HfSi(210) [Pnma] on top of Sr(0001) [P63/mmc] by r²SCAN+rVV10 → work of separation W_sep 1.52 J/m2, shortest nearest-neighbour distance across the interface 2.97 Å, contact potential difference Φ(film) − Φ(substrate) 1.38 eV
P63/mmc Ta2AlC(0001) on Ia-3 AgSbF6(110) by r²SCAN+rVV10 (remark: this method failed a lab check: work of separation) → work of separation W_sep 3.32 J/m2
Fm-3m Pd(110) on P-4m2 AlGaAs2(100) [zincblende (110)] by r²SCAN+rVV10 → shortest nearest-neighbour distance across the interface 2.39 Å, interfacial dipole 0.12 eV
InGaSb (25% In)/InAsSb (43.75% Sb) heterojunction, coherently strained to (110)-oriented In0.25Ga0.75Sb by HSE06 with spin–orbit coupling → conduction band offset (second layer relative to the first layer) -0.492 eV, valence band offset (first layer relative to the second layer) 0.228 eV, calculated energy gap of the first layer 0.319 eV, calculated energy gap of the second layer 0.055 eV
RuSe2(100) [Pa-3]/RbN3(112) [I4/mcm] heterointerface by r²SCAN+rVV10 with HSE06 band edges → valence band offset (film relative to the substrate) 1.57 eV, conduction band offset (film relative to the substrate) -2.76 eV
YSb/Ge(001) metal-semiconductor junction by r2SCAN meta-GGA → interface energy E_int 0.85 J/m2
GaAs0.0625P0.9375/GaAs0.5P0.5 on GaAs0.5P0.5(001) by HSE06 with spin–orbit coupling → conduction band offset (second layer relative to the first layer) 0.241 eV, valence band offset (first layer relative to the second layer) -0.159 eV, calculated energy gap of the first layer 1.922 eV, calculated energy gap of the second layer 2.005 eV
Re(0001) bonded to N-terminated tungsten carbide-type TaN(10−12) by r²SCAN+rVV10 → work of separation W_sep 3.12 J/m2, work of adhesion W_ad (at most 2γ_metal) 3.12 J/m2, equilibrium wetting angle θ_eq 91 degrees, interfacial spacing d 1.47 Å
Ta3B4/diamond(110) metal-semiconductor junction by r2SCAN meta-GGA → interface energy E_int 4.33 J/m2
Fe3Si(111) [Fm-3m] on top of BaSe(100) [Fm-3m] by r²SCAN+rVV10 (remark: this method failed a lab check: work of separation) → work of separation W_sep 1.02 J/m2
amorphous Al2O3–crystalline TaTiN2 interface, with 4.5 O/nm² at the interface by r2SCAN meta-GGA (remark: a learned potential made the glass; this method failed its lab check) → effective work function 4.914 eV
SiGe with an amorphous Al0.6Mg0.4O1.3 overlayer by r2SCAN meta-GGA (remark: a learned potential made the glass; this method failed its lab check) → mass density of the insulator 2.862 g/cm³, relative permittivity of the insulating film at optical frequencies 2.675
MnAl(001) [P4/mmm] on top of Cu2HgGeS4(001) [I-42m] by r²SCAN+rVV10 (remark: this method failed a lab check: work of separation) → work of separation W_sep 1.95 J/m2
Ru2Si/In2AsP(110) metal-semiconductor junction by r2SCAN meta-GGA → interface energy E_int 0.95 J/m2
Cu3Au(111) bonded to corundum-type In2O3(11−20) by r²SCAN+rVV10 (remark: this method failed a lab check: a work of adhesion's change between two substrates) → work of separation W_sep 1.35 J/m2, work of adhesion W_ad (at most 2γ_metal) 1.35 J/m2, equilibrium wetting angle θ_eq 100 degrees
YH2/ZnO(000-1) metal-semiconductor junction by r2SCAN meta-GGA → interface energy E_int -5.22 J/m2
B(10-11) [R-3m] on top of Ca2Ge(100) [Pnma] by r²SCAN+rVV10 → work of separation W_sep 2.50 J/m2, shortest nearest-neighbour distance across the interface 2.24 Å, interfacial dipole 2.13 eV
P(010) [Cmce]/RbHoS2(11-20) [R-3m] heterointerface by r²SCAN+rVV10 with HSE06 band edges (remark: 4f levels left out) → valence band offset (film relative to the substrate) 1.14 eV, conduction band offset (film relative to the substrate) -1.62 eV
C49-TiSi2 on BP(110) by r²SCAN with HSE06 band edges (remark: this method failed a lab check: a barrier's change between two contacts on one III–V crystal; this method failed a lab check: a barrier's change between two nitrides or other such compounds on Si or Ge) → Schottky barrier Φ_n 1.17 eV, Schottky barrier Φ_p 0.78 eV
amorphous Al2O3–Ga3Mo interface by r2SCAN meta-GGA (remark: a learned potential made the glass; this method failed a lab check: effective work function on HfO₂) → effective work function 3.976 eV
amorphous Al2O3–crystalline MoAlN2 interface, with 2 O/nm² at the interface by r²SCAN with HSE06 band edges (remark: a learned potential made the glass; doubtful) → Schottky barrier Φ_p 4.167 eV
SrN2O6(100) [Pa-3] on top of CdO(100) [Fm-3m] by r²SCAN+rVV10 → work of separation W_sep 0.33 J/m2, shortest nearest-neighbour distance across the interface 2.42 Å, interfacial dipole 0.25 eV
Cu(001) bonded to quartz-type GeO2(0001) by r²SCAN+rVV10 (remark: this method failed a lab check: a work of adhesion's change between two substrates) → work of separation W_sep 0.46 J/m2, work of adhesion W_ad (at most 2γ_metal) 0.46 J/m2, equilibrium wetting angle θ_eq 140 degrees
Pb(111) bonded to NaCl(110) by r²SCAN+rVV10 with HSE06 band edges → Schottky barrier Φ_n 2.76 eV
VRh3(111) [Pm-3m] on top of Pt2Te3(0001) [R-3m] by r²SCAN+rVV10 → work of separation W_sep 2.04 J/m2, shortest nearest-neighbour distance across the interface 2.54 Å, contact potential difference Φ(film) − Φ(substrate) 0.50 eV
BaZnF4(010) [Cmc21]/CuBS2(110) [I-42d] heterointerface by r²SCAN+rVV10 with HSE06 band edges → valence band offset (film relative to the substrate) -2.99 eV, conduction band offset (film relative to the substrate) 1.44 eV
TaSi2(10-10) [P6422] on top of TbVO4(100) [I41/amd] by r²SCAN+rVV10 (remark: this method failed a lab check: work of separation) → work of separation W_sep 1.57 J/m2
ScPt3(100) [Pm-3m] on top of InGaN2(100) [Pmc21] [wurtzite (11-20)] by r²SCAN+rVV10 (remark: this method failed a lab check: work of separation) → work of separation W_sep 3.57 J/m2
RuB2(110) [Pmmn] on top of Co2FeGa(110) [Fm-3m] by r²SCAN+rVV10 → work of separation W_sep 4.23 J/m2, shortest nearest-neighbour distance across the interface 2.10 Å, contact potential difference Φ(film) − Φ(substrate) 0.51 eV
CuInS2(110) [I-42d]/SiGe(110) [F-43m] heterointerface by r²SCAN+rVV10 with HSE06 band edges (remark: not checked against measurements) → valence band offset (film relative to the substrate) -0.93 eV, conduction band offset (film relative to the substrate) -0.75 eV
Pt(111) bonded to AlF3(10−10) by r²SCAN+rVV10 → interfacial spacing d 2.73 Å
MgWO4(11-1) [P2/c]/HfO2(11-1) [P21/c] heterointerface by r²SCAN+rVV10 with HSE06 band edges → valence band offset (film relative to the substrate) -1.03 eV, conduction band offset (film relative to the substrate) -1.88 eV